1. amorphous HfO2 with 6.7 OH per nm², (dimethylamino)dimethyl(3,3,3-trifluoropropyl)silane adsorbed, 1.19 nm² cell: r²SCAN+rVV10 (remark: not checked against measurements; one patch of a glass that a learned potential made) adsorption energy of the intact molecule, negative when bound -1.37 eV